Calculations on YInGe$_2$O$_7$ (C2) with r²SCAN (remark: doubtful: the cell and its end members may not have kept one structure) yield an energy of mixing from In2Ge2O7 and Y2Ge2O7 in the C2/m structure of -2.495 meV/atom.